| formula | space group | system | theory | calculated energy gap [eV] | experiment |
|---|---|---|---|---|---|
| Mg3Cd5Te8 | No. 38 | Amm2 order with 54% unlike pairs | PBE | 1.15 | - |
| B3 BeS | - | - | r2SCAN | 3.55 | band gap = 5.5 eV |